crystal & symmetry & case & method & remark & ionization energy [eV] \\
\hline
ZrTeHI & R3m & two-dimensional (2D) nanosheet, 1 layer thick & rVV10 & doubtful & 4.6 \\